| formula | space group | case | method | remark | result |
|---|---|---|---|---|---|
| Cs3RbRhO4 | #8 | - | GGA-PBEsol | - | highest spin magnetic moment among all atomic sites 1.525 μB |
| C6H4BCl3N2Se | #12 | at 1.5 GPa | rVV10 | - | lowest zone-center optical phonon frequency (negative if imaginary) 63.28 cm⁻¹ |
| ZnPtF6 | #148 | - | HISS | - | computed band gap Eg 5.5 eV |
| Nb4Cu3Rh | #47 | - | SCAN+rVV10 | doubtful: it includes the strain energy of another functional's geometry | enthalpy of formation -0.1 eV per atom |
| NbIrCuAl | P42/mmc | - | PET-OMat-S (machine-learned potential) | - | enthalpy of formation -0.4 eV per atom |
| Ti4S6TeSe | #1 | - | rev-vdW-DF2 | - | enthalpy of formation -1.2 eV per atom |
| C6N4 | #14 | -0.8% biaxial strain in the (010) plane | rev-vdW-DF2 | - | electron band mass 1.44 m0 |
| Co2Ru2GeSi | #99 | - | TM | - | net magnetic moment μ 0.5 μB/atom |